## ottemannite Sn2S3 [Pnma], (010) surface, 3.8 Å film
PET-OMat-S (machine-learned potential) results
surface energy per unit area: 0.1 J m⁻²

## ScGaN2 [#156], (11-20) surface plane, 10.1 Å film
PET-MAD-S 1.6 (machine-learned potential) results
surface energy per unit area: 1.5 J m⁻²

## zinc metagermanate ilmenite, (11-20) surface plane, 10.1 Å film
rigid-ion Morse (force field) results
surface energy per unit area: 1.9 J m⁻²

## reidite (zirconium orthosilicate), (001) surface plane, 5.3 Å film
LDA results
remark: doubtful: it includes the strain energy of another functional's geometry
surface energy per unit area: 1.4 J m⁻²

## Ni2Cu2Al3 [#12], (001) surface plane, 17.6 Å film
EAM (force field) results
surface energy per unit area: 1.7 J m⁻²

## beta-germanium(IV) nitride, (0001) surface plane, 7.7 Å film
PBEsol results
surface energy per unit area: 2.2 J m⁻²

## Pt2Si3 [#194], (0001) surface plane, 18.1 Å film
PBE results
surface energy per unit area: 1.1 J m⁻²

## tetragonal SrHfO3 [I4/mcm], (100) surface, 5.7 Å film
MACE-MPA-0 (machine-learned potential) results
surface energy per unit area: 1.0 J m⁻²